C10H22Cl2CuN2O8S2 in P-1 by r²SCAN+rVV10 => me* (15° from [111]) 9.6 m₀, electron m* at 18° relative to the a axis 16 m₀
Ag2 As2 Cs3 K1 in Pm, #6 by r²SCAN+rVV10 shifted to the HSE06 gap => index of refraction at 34° to the a-axis for a wavelength of 589 nm 2.68, refractive index n for 589 nm light polarised at 51° to the c axis 3.37, n (E ∥ b, λ = 589 nm) 3.66
C30H28N2S16 in P-1, #2 by r²SCAN+rVV10 => nearest-neighbour C–H distance 1.08 Å, nearest-neighbour C–N distance 1.33 Å, dNN(C–C) 1.35 Å, nearest-neighbour C–S distance 1.73 Å
Ba1 Fe2 Ho1 O5 in Pmma, #51 by r²SCAN+U => electron effective mass along [001] 0.69 m₀, effective electron mass in the a direction 1.4 m₀, electron effective mass along [010] 2.9 m₀
Ti2Nb3Al3 in Pmmm by DFT-r2SCAN => imaginary dielectric function ε2 (interband only) at 0.5 eV 92, imaginary dielectric function ε2 (interband only) at 0.75 eV 64, imaginary dielectric function ε2 (interband only) at 1 eV 52, imaginary dielectric function ε2 (interband only) at 1.25 eV 41, imaginary dielectric function ε2 (interband only) at 1.5 eV 34, imaginary dielectric function ε2 (interband only) at 2 eV 20
Bi2 La4 Sb1 in I-42d, #122 by r²SCAN+rVV10 => B 50.3 GPa
iron(III) metaphosphate in P-1, #2 by r²SCAN+U => electron effective mass for density of states calculations 22 m₀, effective density of states for electrons at T = 300 K 2.6e+21 per cm³, energy of the next same-spin conduction band above the lowest conduction band 0.00 eV, mh* 21 m₀, effective hole mass for density of states calculations 12 m₀, effective density of states in the valence band at 300 K 1.1e+21 per cm³
Co1 Cr1 Cs1 F6 in C2/m, #12 by r²SCAN+U => absolute value of the nuclear quadrupole coupling constant of cobalt 90.5 MHz, highest nuclear quadrupole resonance frequency of cobalt 18.6 MHz
KCu4(AsO4)3 in C2/c by r²SCAN+U => EFG tensor eigenvalue Vzz for K -1.58 ×10²¹ V/m², electric field gradient asymmetry η at the potassium nucleus 0.32, absolute value of the nuclear quadrupole coupling constant of potassium 2.31 MHz, highest nuclear quadrupole resonance frequency of potassium 1.17 MHz
Be1 Te2 Zn1 in Pmn2_1, #31 by r²SCAN+rVV10 => elastic modulus c11 103 GPa, elastic modulus c12 21.2 GPa, elastic modulus c13 40.5 GPa, elastic modulus c22 109 GPa, elastic modulus c23 41.9 GPa, elastic modulus c33 86.4 GPa
As1 P3 Te3 Y8 in R-3m, #166 by r²SCAN+rVV10 => mean energy of the filled phosphorus 3p states measured from the Fermi level -3.34 eV, n(Te 5s) per atom summed over filled states 1.6, mean energy of the filled tellurium 5s states measured from the Fermi level -12.39 eV, n(Te 5p) per atom summed over filled states 4.6, mean energy of the filled tellurium 5p states measured from the Fermi level -4.00 eV
Hf1 P2 Se6 in R3, #146 by DFT-r2SCAN => Eg (r2SCAN, no SOC) 1.91 eV
Cl4 K2 Mg1 in I4/mmm, #139 by r²SCAN+rVV10 => n(K 3p) per atom summed over filled states 6.0, mean energy of the filled potassium 3p states measured from the valence band edge -11.37 eV, n(Cl 3p) per atom summed over filled states 5.8, mean energy of the filled chlorine 3p states measured from the valence band edge -1.20 eV
B4 Hf1 La1 in P6/mmm, #191 by DFT-r2SCAN => mean imaginary part of the interband dielectric function from 800 to 2500 nm 16
Li23Sr6 in Fm-3m by DFT-r2SCAN => intensity reflection coefficient at 450 nm 82 %, intensity reflection coefficient at 550 nm 83 %, intensity reflection coefficient at 633 nm 89 %, intensity reflection coefficient at 650 nm 90 %
NpNb2O8 in C2/m by r²SCAN shifted to the HSE06 gap => refractive index n (λ → ∞) 2.18, ε∞ 4.75, refractive index at 589 nm 2.23, Δn (long-wavelength limit) 0.164, 589 nm birefringence 0.165, Abbe number 33
Ag1 In2 Y2 in C2/m, #12 by DFT-r2SCAN => nearest-neighbour Ag–In distance 2.72 Å, nearest-neighbour Y–In distance 3.17 Å
Ru2 Si2 Ta1 Zr1 in Pm, #6 by DFT-r2SCAN => n(Si 3p) per atom summed over filled states 2.9, mean energy of the filled silicon 3p states measured from the Fermi level -3.95 eV
As2 Ba1 P1 in C2/m, #12 by DFT-HSE06 => calculated direct gap Eg^dir 1.44 eV, bandgap calculated with spin–orbit coupling (SOC) 0.91 eV
Ag4 Ca3 Mg7 in C2/m, #12 by DFT-r2SCAN => average Ca Bader charge 1.35 e, average Mg Bader charge 1.04 e, average Ag Bader charge -2.83 e
Ir2 K3 Na1 O9 in P6_3/mmc, #194 by DFT-HSE06 => maximum absolute local magnetic moment on Ir (atomic-sphere integration) 0.62 μ_B, maximum absolute local magnetic moment on O (atomic-sphere integration) 0.30 μ_B
Au2 Cu5 Ga2 in P-1, #2 by DFT-r2SCAN => imaginary dielectric function ε2 (interband only) at 3 eV 10, imaginary dielectric function ε2 (interband only) at 5 eV 5.7
Ba1 Ge2 Mn1 S6 in C2/c, #15 by r²SCAN shifted to the HSE06 gap => refractive index nc at 589 nm 2.48, n (E ∥ b, λ = 589 nm) 2.60, refractive index at 589 nm normal to the bc plane 2.60
PdPt4Zn5 in P4/mmm by DFT-r2SCAN => Pd-4d N(EF) per eV per Pd atom 0.10, Pt-5d N(EF) per eV per Pt atom 0.16, Zn-3d N(EF) per eV per Zn atom 0.008
Fe1 Mn5 Ti6 in Immm, #71 by DFT-r2SCAN => average atomic basin volume of titanium from Bader analysis 10.5 Å³, average atomic basin volume of manganese from Bader analysis 17.0 Å³, average atomic basin volume of iron from Bader analysis 17.3 Å³
CaPaMo2O8 in I-4 by r²SCAN+U => Pa atomic magnetic moment μ(Pa) 0.14 μ_B
Tl2Ba(CO3)2 in R-3m by r²SCAN shifted to the HSE06 gap => refractive index perpendicular to the c axis at 589 nm 1.95, refractive index nc at 589 nm 1.76
Ni2GaO2(BO3) in Pbam by r²SCAN+U => elastic modulus c44 52.0 GPa, elastic modulus c55 58.9 GPa, elastic modulus c66 132 GPa
In1 Ni6 Zn1 in P4/mmm, #123 by DFT-r2SCAN => unscreened plasma frequency 4.87 eV, Fermi velocity vF (rms) 4.15 ×10⁵ m/s, λ × ρ0 10.5 ×10⁻¹⁶ Ω m², smallest intraband plasma frequency 4.85 eV, largest intraband plasma frequency 4.90 eV, resistivity × MFP along the best axis 10.4 ×10⁻¹⁶ Ω m²
LaNiRhGaP in P4/nmm by DFT-r2SCAN => average La Bader charge 1.54 e, average Ni Bader charge -0.59 e, average Rh Bader charge -0.27 e, average Ga Bader charge -0.11 e, average P Bader charge -0.57 e
Bi1 Sc5 Se4 in Immm, #71 by DFT-r2SCAN => E_f -1.6 eV per atom
Al1 In2 Pd2 in P-3m1, #164 by DFT-r2SCAN => unscreened plasma frequency 5.88 eV, Fermi velocity vF (rms) 10.0 ×10⁵ m/s, λ × ρ0 15.0 ×10⁻¹⁶ Ω m², smallest intraband plasma frequency 5.11 eV, largest intraband plasma frequency 6.22 eV, resistivity × MFP along the best axis 13.7 ×10⁻¹⁶ Ω m²